Crystal & Space group & Functional & Result \\
\hline
tetragonal HfLi2MnO4 & I-4m2 & r2SCAN+U & distance between the nearest hafnium and oxygen atoms 2.07 Å; distance between the nearest lithium and oxygen atoms 2.10 Å; distance between the nearest manganese and oxygen atoms 2.12 Å \\
orthorhombic RhS3U & Pnma & r²SCAN & distance between the nearest rhodium and sulfur atoms 2.36 Å; distance between the nearest uranium and sulfur atoms 2.70 Å \\
tetragonal IrRhZr4 & I422 & r²SCAN & distance between the nearest zirconium and iridium atoms 2.80 Å; distance between the nearest zirconium and rhodium atoms 2.80 Å \\
tetragonal FeMnSi2Zr & I-4m2 & r²SCAN & Si–Si nearest-neighbor distance 2.31 Å; distance between the nearest iron and silicon atoms 2.37 Å; distance between the nearest manganese and silicon atoms 2.37 Å; distance between the nearest zirconium and silicon atoms 2.86 Å \\
monoclinic O8Pb2Pt3 & C2/m & r2SCAN+rVV10 & distance between the nearest platinum and oxygen atoms 2.00 Å; distance between the nearest lead and oxygen atoms 2.30 Å \\
Nd2CoGe2 & C2/m & r²SCAN & distance between the nearest cobalt and germanium atoms 2.43 Å; distance between the nearest neodymium and germanium atoms 3.00 Å \\
tetragonal Ba2Ga3MgZn4 & P-4m2 & r²SCAN & distance between the nearest zinc and gallium atoms 2.64 Å; distance between the nearest magnesium and zinc atoms 2.72 Å; distance between the nearest barium and gallium atoms 3.45 Å \\
Hf4GaPN2 & P-6m2 & r²SCAN & distance between the nearest hafnium and nitrogen atoms 2.25 Å; distance between the nearest hafnium and phosphorus atoms 2.59 Å; distance between the nearest hafnium and gallium atoms 2.88 Å \\